cyclo[C(CH2CH2)CHCHCHCH]* → cyclo[C(CH2CH)CHCHCHCH]* + H* on Ir(100) by rev-vdW-DF2 => length of the breaking C-H bond in the transition state 1.50 Å, ν‡ (magnitude of the imaginary frequency, fixed slab) 698 cm^-1, Bader charge on the adsorbate in the transition state (net) -0.29 e, ZPE difference between transition state and initial state -0.12 eV